Task: estimate the r²SCAN result for tetragonal TiIrPt2 in P4/mmm.
Answer: G-modulus 149 GPa and Young's modulus 381 GPa

Q: What does r2SCAN+rVV10 give for monoclinic Tl4HfS4 in P2_1/c?
A: The G-modulus is 10 GPa and the Young's modulus is 26 GPa.

Q: What does r2SCAN+rVV10 give for Hg2Cd3Se3S2 in C222?
A: The G-modulus is 14 GPa and the Young's modulus is 39 GPa.

Q: What does PBEsol give for orthorhombic perovskite lanthanum yttrium oxide?
A: The G-modulus is 63 GPa and the Young's modulus is 166 GPa.

Q: What does r²SCAN give for tetragonal Ba2Ru2Cu4As5 in I4/mmm?
A: The G-modulus is 32 GPa and the Young's modulus is 84 GPa.

Task: estimate the r2SCAN+rVV10 result for trigonal Co2PdTe6 in P-31m.
Answer: G-modulus 24 GPa and Young's modulus 63 GPa

Q: What does r²SCAN give for tetragonal LaNi4Sn2 in I4/mcm?
A: The G-modulus is 37 GPa and the Young's modulus is 101 GPa.

Task: estimate the r²SCAN result for Nd2Si3O9 in P63/mcm.
Answer: G-modulus 32 GPa and Young's modulus 88 GPa

Task: estimate the PBEsol result for tetragonal MgPt4In in I4/mmm.
Answer: G-modulus 63 GPa and Young's modulus 171 GPa

Q: What does r2SCAN+rVV10 give for Ga2AlP3HCl in C2/m?
A: The G-modulus is 21 GPa and the Young's modulus is 54 GPa.

Task: estimate the r2SCAN+rVV10 result for tetragonal MgTa6S3 in I4/mmm.
Answer: G-modulus 47 GPa and Young's modulus 123 GPa

Q: What does r²SCAN give for hexagonal TiTa3N4 in P-6m2?
A: The G-modulus is 231 GPa and the Young's modulus is 562 GPa.

Q: What does r²SCAN give for LiDyO2 in P21/c?
A: The G-modulus is 51 GPa and the Young's modulus is 133 GPa.

Q: What does r²SCAN give for tetragonal Sr3Nb2O7 in I4/mmm?
A: The G-modulus is 78 GPa and the Young's modulus is 200 GPa.

Q: What does r²SCAN give for cubic TiRh2Zn in Fm-3m?
A: The G-modulus is 97 GPa and the Young's modulus is 253 GPa.

Task: estimate the r2SCAN+U result for monoclinic Zn2Fe3RhO8 in Cm.
Answer: G-modulus 65 GPa and Young's modulus 176 GPa

Task: estimate the r2SCAN+rVV10 result for AuAlTe2 in I-42d.
Answer: G-modulus 20 GPa and Young's modulus 54 GPa

Task: estimate the r2SCAN+rVV10 result for orthorhombic Sr3GeTe in Pnma.
Answer: G-modulus 11 GPa and Young's modulus 29 GPa

Task: estimate the r2SCAN+U result for monoclinic Ni9Al2O12 in C2/m.
Answer: G-modulus 109 GPa and Young's modulus 277 GPa

Q: What does r²SCAN give for trigonal Fe2Ga in P-3m1?
A: The G-modulus is 70 GPa and the Young's modulus is 182 GPa.

Q: What does PBEsol give for tetragonal Rh4Ga3Sn in P4/mmm?
A: The G-modulus is 61 GPa and the Young's modulus is 166 GPa.

Q: What does r²SCAN give for Sc5Ti4N7 in R-3m?
A: The G-modulus is 131 GPa and the Young's modulus is 324 GPa.

Q: What does r2SCAN+rVV10 give for trigonal GaAl5Sb6 in P31m?
A: The G-modulus is 32 GPa and the Young's modulus is 81 GPa.

Q: What does r²SCAN give for Zr2Co3Si in R-3m?
A: The G-modulus is 98 GPa and the Young's modulus is 252 GPa.

Q: What does r²SCAN give for orthorhombic Al7Ta16NbO48 in Cmmm?
A: The G-modulus is 120 GPa and the Young's modulus is 312 GPa.

Q: What does r²SCAN give for SiC in P63mc?
A: The G-modulus is 187 GPa and the Young's modulus is 437 GPa.
Experimentally, SiC (hexagonal (α), P63mc) has a shear modulus of 168.3 GPa (293 K). Experimentally, SiC (mixed 4H and 6H, P63mc) has a Young's modulus of 440 GPa (ceramic, 1 wt% C added, 0.22 wt% O in powder, mainly 6H).

Q: What does r2SCAN+D4 give for trigonal ScTe2 in P-3m1?
A: The G-modulus is 5 GPa and the Young's modulus is 15 GPa.

Q: What does r²SCAN give for orthorhombic Ti3Ta18Nb3Hg5Cd in Cmm2?
A: The G-modulus is 43 GPa and the Young's modulus is 117 GPa.

Q: What does r²SCAN give for tetragonal Hg8Ir8O27 in P-4m2?
A: The G-modulus is 84 GPa and the Young's modulus is 219 GPa.

Q: What does r2SCAN+U give for orthorhombic Cu2Fe2Mo3O12 in Pbcn?
A: The G-modulus is 22 GPa and the Young's modulus is 59 GPa.

Q: What does r2SCAN+rVV10 give for hexagonal NaTiW3Si8N16 in P-6m2?
A: The G-modulus is 61 GPa and the Young's modulus is 156 GPa.

Task: estimate the r²SCAN result for cubic Sm6Ni16Si7 in Fm-3m.
Answer: G-modulus 61 GPa and Young's modulus 159 GPa